Simulation summary

DFT (PBEsol) predicts that neutral Ga on the P site (GaP) (site 2 of 3) in In$_{4}$GaP$_{3}$As$_{2}$ in #8 (30-atom cell, from the pure elements) has an E$_{form}$ of 2.08 eV.
AM05 gives bcc K(001) (10.4 Å film) (remark: doubtful) a density of electronic states g(E) within roughly 0.2 eV on either side of the Fermi level of 1.069 states/eV per atom.
DFT (PBE) predicts that WMoGe$_{2}$Si$_{2}$ in #99 (remark: doubtful: it includes the strain energy of another functional's geometry) has a formation energy from the elements of -0.19 eV atom⁻¹.
DFT (PBE) predicts that a Cd dopant on an Al site (CdAl) (site 5 of 5) in W-Mo-Al compound WMoAl$_{10}$ in #149 (1 in 40) has a density of electronic states g(E) within roughly 0.4 eV on either side of the Fermi level of 0.202 states/eV per atom.
LAK predicts that V substituting for Mo in MoWO6 in P4mm (1 in 4) (remark: doubtful: it includes the strain energy of another functional's geometry) has a substitution energy E$_{sub}$ of 0.95 eV.
DFT (r2SCAN) gives PbSO$_{3}$(010) in #11 (5.4 Å film) an average nearest-neighbor distance of 1.695 Å, a film thickness (nucleus to nucleus) of 4.763 Å and a closest atom–atom distance of 1.478 Å.
SevenNet-0 (machine-learned potential) predicts that a neutral Hf interstitial in HfTe2 in P-3m1 (under +1.2% of biaxial strain in the (0001) plane, 27-atom cell, Te-rich) (remark: doubtful: it includes the strain energy of another functional's geometry) has an E$_{form}$ of 2.12 eV.
HSEsol predicts that a two-dimensional (2D) nanosheet of 2H-SnS$_{2}$ in #164 (1 layer) has a calculated energy gap of 2.35 eV. In experiments on SnS2 (P-3m1), the band gap is 2.27 eV (monolayer).
DFT (PBEsol) predicts that Rb$_{4}$HCl$_{3}$ in #123 has a directionally averaged hole effective mass (harmonic mean) of 1.838 m0, a Hill-averaged shear modulus G$_{H}$ of 8.42 GPa, a polycrystalline Young's modulus (Hill) of 21.43 GPa, an elastic modulus C$_{11}$ of 26.42 GPa and an elastic modulus C$_{12}$ of 15.92 GPa.
PBE+D3 predicts that a two-dimensional (2D) nanosheet of Sb$_{4}$S$_{3}$Te$_{3}$ (remark: doubtful) has an electron affinity χ of 5.09 eV.
DFT (r2SCAN) gives BAs in #194 (remark: doubtful: the gap is so narrow that the bands may be crossed or inverted) a calculated minimum direct band gap of 0.188 eV. Experimentally, BAs (F-43m) has a smallest direct gap of 4.12 eV (298 K, ellipsometry).
DFT (PBE) gives the (11-20) facet of NaCrSe$_{2}$ (sodium chromium selenide) in #166 (5.7 Å film) a surface energy γ of 0.65 J/m2.
DFT (PBE) gives Ba$_{3}$NBi in #194 a formation energy from the elements of -0.83 eV atom⁻¹.
DFT-LDA gives hcp Rh in P63/mmc a density of electronic states g(E) within roughly 0.2 eV on either side of the Fermi level of 1.536 states/eV per atom and a Fermi-surface average of v$_{F}$ of 4.290 10⁵ m/s.
DFT (PBE) gives neutral H in an interstitial position (H$_{\mathrm{i}}$) in Ag-Cu-Al compound Ag$_{2}$CuAl$_{3}$ in #156 (24-atom cell) a greatest distance moved by any host atom of 0.045 Å.
DFT-LDA predicts that the (10-10) facet of InAlAs$_{2}$ (indium aluminum arsenide) in #164 (10.0 Å film) has a density of electronic states g(E) within roughly 0.2 eV on either side of the Fermi level of 0.478 states/eV per atom.
DFT-LDA predicts that an Ag dopant on a Cd site (AgCd) in chalcopyrite CdSiAs$_{2}$ in #122 (1 in 8) (remark: doubtful: it includes the strain energy of another functional's geometry) has a substitution energy E$_{sub}$ of 1.02 eV.
DFT (PBE) predicts that the (010) facet of InGaAlP$_{3}$ (indium gallium aluminum phosphide) in #8 (8.0 Å film) has an E$_{vac}$ − E$_{VBM}$ of 5.47 eV.
DFT (PBE) predicts that TiFeS$_{2}$ (titanium iron sulfide) in #164 has a net magnetization of 0.56 Bohr magnetons per atom.
DFT (PBEsol) gives HfNbTi2O8 in P422 a largest on-site spin moment of 0.397 Bohr magnetons.
DFT (PBE) predicts that CaZrSi2 in Amm2 has a calculated energy gap of 0.00 eV.
DFT (PBE) gives a neutral N interstitial in YN in F-43m (32-atom cell, Y-rich) an E$_{form}$ of 4.80 eV.
DFT (PBE) predicts that the (100) facet of Ti-Mo compound TiMo$_{5}$ in #10 (8.3 Å film) has a work function φ of 3.85 eV.
MS2 predicts that a neutral Al-site vacancy (VAl) (next to 8 Al and 4 Ti) in Ti-Nb-Al compound Ti$_{4}$Nb$_{3}$Al$_{9}$ in #123 (32-atom cell) (remark: doubtful: the average over energy may be far from the value at the Fermi level itself, and can even change the other way) has a density of electronic states g(E) within roughly 0.4 eV on either side of the Fermi level of 0.617 states/eV per atom.